Simulation summary

- NbSc2B6 [P6/mmm]: r2SCAN net moment 0.00 μB/atom
- UEuCa2N4 [I4/mmm]: r2SCAN (remark: the magnetic order is undecided) net moment 0.88 μB/atom
- Fe3LiN [P4/mmm]: r2SCAN net moment 1.60 μB/atom
- Al11LiP10Te2 [P1]: r2SCAN net moment 0.00 μB/atom
- Co2Cs2O5 [Aea2]: r2SCAN+U net moment 0.00 μB/atom
- AuLi3O3 [P42/mnm]: r2SCAN+rVV10 net moment 0.00 μB/atom
- NaLiCrO4 [Cmcm]: PBE net moment 0.00 μB/atom
- ScZn3CsTe5 [R3m]: r2SCAN net moment 0.00 μB/atom
- NiSeS [P2/m]: r2SCAN net moment 0.00 μB/atom
- HgNi2O4 [I41/a]: r2SCAN+U net moment 0.29 μB/atom
- gamma-Li3PS4: HSE06 net moment 0.00 μB/atom
- GaNiHf [P-6m2]: PBE net moment 0.00 μB/atom
- antiperovskite Ti3InC [Pm-3m]: PBEsol net moment 0.00 μB/atom
- BiTl [P4/mmm]: r2SCAN net moment 0.00 μB/atom
- Ga4AlAs5 [I-4]: r2SCAN net moment 0.00 μB/atom
- LiCaGaN2 [P21/c]: r2SCAN net moment 0.00 μB/atom
- K2Nb5O9 [P4/mmm]: r2SCAN net moment 0.00 μB/atom
- KNi2Ge2 [I4/mmm]: r2SCAN+rVV10 net moment 0.00 μB/atom
- HoOCl [Pmmn]: r2SCAN+rVV10 (remark: 4f moments left out) net moment 0.00 μB/atom
- C2H4O2Se [P21]: r2SCAN+D3 net moment 0.00 μB/atom
- Al3CuPt4 [Im-3m]: r2SCAN net moment 0.00 μB/atom
- Pd2NiRb3F9 [P4/mmm]: r2SCAN+U net moment 0.00 μB/atom
- RuRbBrF5 [P-1]: r2SCAN+rVV10 net moment 0.00 μB/atom
- W3TiZr2 [Cmcm]: PBE net moment 0.00 μB/atom
- CoAs2O6 [P-31m]: r2SCAN net moment 0.00 μB/atom
- RbBa2InS4 [Ama2]: r2SCAN net moment 0.00 μB/atom
- ZrI3 [Cmcm]: r2SCAN+D4 net moment 0.00 μB/atom
- ordered Na0.5Li0.5AgS [P-4m2]: HSE06 net moment 0.00 μB/atom
- PCl4 [Cm]: r2SCAN+rVV10 net moment 0.00 μB/atom
- BOF [I-4]: r2SCAN0 net moment 0.00 μB/atom
- PaPtGe [Pnma]: r2SCAN net moment 0.00 μB/atom
- EuMg3SiN4 [I41/a]: r2SCAN (remark: the magnetic order is undecided) net moment 0.78 μB/atom